HSE06 run on Si4O5N2 on (001)-oriented Si, N atom (bonded to 3 Si at 1.70 to 1.72 Å; 4.7 Å from the defect's centre; 3.7 Å into the amorphous Si4O5N2 from the interface) at interstitial H (charge -1; 4.2 Å into the amorphous Si4O5N2 from the interface) in a stack (remark: one small model of the interface) finished: intrinsic-atomic-orbital (IAO) charge of N (ground state) = -1.18 e
HSE06 run on Si3N4 on (001)-oriented Si, N atom (bonded to 3 Si at 1.70 to 1.72 Å; 2.6 Å from the defect's centre; 2.1 Å into the amorphous Si3N4 from the interface) at interstitial H (charge -1; 1.1 Å into the amorphous Si3N4 from the interface) in a stack (remark: one small model of the interface) finished: intrinsic-atomic-orbital (IAO) charge of N (ground state) = -1.13 e
HSE06 run on Si3N4/GaN structure with polar interfaces, N atom (bonded to 1 H at 1.03 Å, 2 Si at 1.90 to 1.91 Å and 1 Ga at 2.11 Å; 4.0 Å from the defect's centre; 1.4 Å into the amorphous Si3N4 from the interface at the Ga face (0001) of GaN) at a Ga dangling bond (backed by three N) (charge +1; 1.1 Å into the GaN from the interface at the Ga face (0001) of GaN) in a stack (remark: one small model of the interface) finished: intrinsic-atomic-orbital (IAO) charge of N (ground state) = -0.85 e
HSE06 run on Si3N4/Al0.25Ga0.75N structure with polar interfaces, N atom (bonded to 3 Si at 1.71 to 1.83 Å; 6.3 Å from the defect's centre; 5.7 Å into the amorphous Si3N4 from the interface at the metal face (0001) of Al0.25Ga0.75N) at interstitial H (charge +1; 1.5 Å into the amorphous Si3N4 from the interface at the metal face (0001) of Al0.25Ga0.75N) in a stack (remark: one small model of the interface) finished: intrinsic-atomic-orbital (IAO) charge of N (ground state) = -1.08 e
HSE06 run on SiO2 on the polar faces of GaN, N atom (bonded to 4 Ga at 1.89 to 2.05 Å; 4.7 Å from the defect's centre; 1.2 Å into the GaN from the interface at the N face (000-1) of GaN) at an N vacancy (charge +3; 5.9 Å into the GaN from the interface at the N face (000-1) of GaN) in a stack (remark: one small model of the interface) finished: intrinsic-atomic-orbital (IAO) charge of N (ground state) = -0.91 e
HSE06 run on nitrided SiO2 on (110) silicon, N atom (bonded to 3 Si at 1.72 to 1.75 Å; 0.0 Å from the defect's centre; 0.2 Å into the Si from the interface) at an N dangling bond (backed by two Si) (charge 0; spin moment 1 μB; 0.2 Å into the Si from the interface) in a stack (remark: one small model of the interface; the defect has rebonded away from its first site) finished: intrinsic-atomic-orbital (IAO) charge of N (ground state) = -1.07 e
HSE06 run on amorphous HfO2 on an amorphous InGaZn4O7 substrate, added N atom (bonded to 2 O at 1.39 to 1.47 Å and 1 Ga at 1.96 Å; 0.5 Å into the amorphous HfO2 from the interface) at an O vacancy with added NH (charge +4; 0.4 Å into the amorphous InGaZn4O7 from the interface) in a stack (remark: one small model of the interface; includes a wider rearrangement of the stack; atoms move off their sites; the passivant doesn't stay bonded at the defect) finished: intrinsic-atomic-orbital (IAO) charge of N (ground state) = -0.16 e
HSE06 run on amorphous HfO2 on amorphous In2O3, added N atom (bonded to 1 H at 1.02 Å, 1 O at 1.40 Å and 2 In at 2.13 to 2.16 Å; 1.1 Å into the amorphous In2O3 from the interface) at an O vacancy with added NH (charge +2; 1.3 Å into the amorphous In2O3 from the interface) in a stack (remark: one small model of the interface; includes a wider rearrangement of the stack) finished: intrinsic-atomic-orbital (IAO) charge of N (ground state) = -0.44 e
HSE06 run on amorphous Al2O3 on amorphous InGaZnO4, added N atom (bonded to 1 O at 1.21 Å, 1 Ga at 2.05 Å and 1 In at 2.33 Å; 2.7 Å into the amorphous InGaZnO4 from the interface) at an O vacancy with added N (charge +3; spin moment 2 μB; 2.7 Å into the amorphous InGaZnO4 from the interface) in a stack (remark: one small model of the interface; includes a wider rearrangement of the stack; atoms move off their sites) finished: intrinsic-atomic-orbital (IAO) charge of N (ground state) = -0.15 e
HSE06 run on amorphous Al2O3 on an amorphous In3GaZn2O8 substrate, added N atom (bonded to 4 Al at 1.80 to 1.99 Å; 5.3 Å into the amorphous Al2O3 from the interface) at an O vacancy with added N (charge -1; 5.3 Å into the amorphous Al2O3 from the interface) in a stack (remark: one small model of the interface) finished: intrinsic-atomic-orbital (IAO) charge of N (ground state) = -1.16 e
HSE06 run on Al2SiO5 on GaN(0001), N atom (bonded to 4 Ga at 1.93 to 1.95 Å; 1.6 Å into the GaN from the interface at the Ga face (0001) of GaN) in a stack (remark: one small model of the interface) finished: intrinsic-atomic-orbital (IAO) charge of N (ground state) = -0.87 e
HSE06 run on pseudomorphic Al0.25Ga0.75N/GaN(0001), N atom (bonded to 1 H at 1.00 Å, 1 Al at 1.91 Å and 2 Ga at 1.97 Å; bonded to the added H; 3.9 Å into the Al0.25Ga0.75N from the interface at the N face (000-1) of GaN) at interstitial H (charge +1; 4.9 Å into the Al0.25Ga0.75N from the interface at the N face (000-1) of GaN) in a stack (remark: one small model of the interface; the alloy is an ordered stand-in) finished: intrinsic-atomic-orbital (IAO) charge of N (ground state) = -0.84 e